First-principles data

With DFT (PBE), we obtain for a neutral vacancy on the Si sublattice (V_Si) in ordered Ge0.5Si0.5O2 (space group P21) (calculated in a cell of 24 atoms) a mean outward NN displacement Δr around the defect of -0.205 angstrom and a largest displacement of a host atom of 0.573 angstrom.

Calculations on a neutral W antisite on the Nb site (W_Nb) in NbWSi4 (space group C2/m) (calculated in a cell of 36 atoms) with DFT (PBE) yield a mean outward NN displacement Δr around the defect of -0.014 angstrom and a largest displacement of a host atom of 0.018 angstrom.

Calculations on a neutral W antisite on the Mo site (W_Mo) in MoW2 (space group P-3m1) (calculated in a cell of 27 atoms) with DFT (PBEsol) yield a mean outward NN displacement Δr around the defect of 0.002 angstrom and a largest displacement of a host atom of 0.003 angstrom.

Calculations on a neutral Cd antisite on the Sn site (Cd_Sn) in ordered Cd0.5Zn1.5SnO4 (space group Imm2) (calculated in a cell of 28 atoms) with DFT (PBEsol) yield a mean outward NN displacement Δr around the defect of 0.133 angstrom and a largest displacement of a host atom of 0.189 angstrom.

With DFT (PBEsol), we obtain for a neutral vacancy on the N sublattice (V_N) (site 3 of 4) in ordered In0.25Ga0.25Al0.5N (space group Pm) (calculated in a cell of 32 atoms) a mean outward NN displacement Δr around the defect of 0.017 angstrom and a largest displacement of a host atom of 0.080 angstrom.

Calculations on a neutral In vacancy in φ-AgIn2 (space group I4/mcm) (24-atom cell) with DFT (PBE) yield a mean outward NN displacement Δr around the defect of 0.039 angstrom and a largest displacement of a host atom of 0.159 angstrom.

Calculations on a neutral vacancy on the Mg sublattice (V_Mg) (site 2 of 2) in Mg3CaH8 (space group Immm) (calculated in a cell of 24 atoms) with r2SCAN meta-GGA yield a mean outward NN displacement Δr around the defect of -0.122 angstrom and a largest displacement of a host atom of 0.832 angstrom.

Calculations on a neutral vacancy on the P sublattice (V_P) in PtPBr (space group P3m1) (calculated in a cell of 27 atoms) with r2SCAN+D3(BJ) yield a mean outward NN displacement Δr around the defect of 0.115 angstrom and a largest displacement of a host atom of 0.294 angstrom.

With DFT (PBE), we obtain for a neutral Zr vacancy (3-fold site) in ZrMoN2 (space group P-6) (36-atom cell) a mean outward NN displacement Δr around the defect of -0.028 angstrom and a largest displacement of a host atom of 0.287 angstrom.

Calculations on a neutral Sn vacancy (next to 3 Si and 1 Sn) in Sn3Si5 (space group Amm2) (32-atom cell) with DFT (PBEsol) yield a mean outward NN displacement Δr around the defect of -0.611 angstrom and a largest displacement of a host atom of 2.035 angstrom.

Calculations on a neutral vacancy on the C sublattice (V_C) (site 2 of 5) in ordered Sn0.2Si0.8C (space group P3m1) (calculated in a cell of 30 atoms) with DFT (PBEsol) yield a mean outward NN displacement Δr around the defect of -0.097 angstrom and a largest displacement of a host atom of 0.164 angstrom.

With DFT (PBEsol), we obtain for a neutral vacancy on the Ge sublattice (V_Ge) (next to 1 Ge and 3 Si) in ordered Ge0.4Si0.6 (space group Cm) (calculated in a cell of 30 atoms) a mean outward NN displacement Δr around the defect of -0.599 angstrom and a largest displacement of a host atom of 2.243 angstrom.

With DFT (PBEsol), we obtain for a neutral vacancy on the P sublattice (V_P) in Ti2MgP2O10 (space group P21/c) (calculated in a cell of 30 atoms) a mean outward NN displacement Δr around the defect of 0.013 angstrom and a largest displacement of a host atom of 1.101 angstrom.

With DFT (PBE), we obtain for a neutral vacancy on the Na sublattice (V_Na) (site 2 of 2) in MgNa2SiO4 (space group Pc) (calculated in a cell of 32 atoms) a mean outward NN displacement Δr around the defect of 0.126 angstrom and a largest displacement of a host atom of 0.234 angstrom.

Calculations on a neutral vacancy on the Ti sublattice (V_Ti) in Ruddlesden–Popper Ti2Sr3O7 (calculated in a cell of 24 atoms) with DFT (PBE) yield a mean outward NN displacement Δr around the defect of 0.098 angstrom and a largest displacement of a host atom of 0.216 angstrom.

Calculations on a neutral vacancy on the K sublattice (V_K) in CaKCO3F (space group P-6m2) (calculated in a cell of 28 atoms) with DFT (PBE) yield a mean outward NN displacement Δr around the defect of 0.133 angstrom and a largest displacement of a host atom of 0.253 angstrom.

With DFT (PBEsol), we obtain for a neutral Sb-on-As antisite (site 1 of 2) in B3As2Sb (space group P3m1) (24-atom cell) a mean outward NN displacement Δr around the defect of 0.107 angstrom and a largest displacement of a host atom of 0.142 angstrom.

With DFT (PBEsol), we obtain for a neutral N vacancy (next to 1 Al and 5 Sc) in Sc3Al2N5 (space group C2/m) (30-atom cell) a mean outward NN displacement Δr around the defect of 0.060 angstrom and a largest displacement of a host atom of 0.084 angstrom.

With rVV10, we obtain for a neutral vacancy on the O sublattice (V_O) (next to 1 Pb and 3 Sn) in SnPbO2 (space group Pmm2) (calculated in a cell of 24 atoms) a mean outward NN displacement Δr around the defect of -0.056 angstrom and a largest displacement of a host atom of 0.237 angstrom.

Calculations on a neutral vacancy on the Sr sublattice (V_Sr) in distrontium cuprate (Sr2CuO3) (space group Immm) (calculated in a cell of 30 atoms) with DFT (PBE) yield a mean outward NN displacement Δr around the defect of 0.181 angstrom and a largest displacement of a host atom of 0.206 angstrom.

With r2SCAN meta-GGA, we obtain for a neutral Ni antisite on the Sb site (Ni_Sb) in half-Heusler NiScSb (calculated in a cell of 24 atoms) a mean outward NN displacement Δr around the defect of -0.012 angstrom and a largest displacement of a host atom of 0.050 angstrom.

Calculations on a neutral vacancy on the Si sublattice (V_Si) (site 10 of 11) in Ge3Si11 (space group Cm) (calculated in a cell of 56 atoms) with r2SCAN meta-GGA yield a mean outward NN displacement Δr around the defect of -0.221 angstrom and a largest displacement of a host atom of 0.414 angstrom.

Calculations on a neutral vacancy on the Zn sublattice (V_Zn) in ZnLaPO (space group P4/nmm) (biaxial ε_∥ = -2.4%, (001) plane in the ordered lattice's basis, cell size 32 atoms) with DFT (PBE) yield a mean outward NN displacement Δr around the defect of -0.092 angstrom and a largest displacement of a host atom of 0.187 angstrom.

Calculations on a neutral As vacancy (site 2 of 2) in Ga3PAs2 (space group P3m1) (24-atom cell) with DFT (PBE) yield a mean outward NN displacement Δr around the defect of -0.140 angstrom and a largest displacement of a host atom of 0.251 angstrom.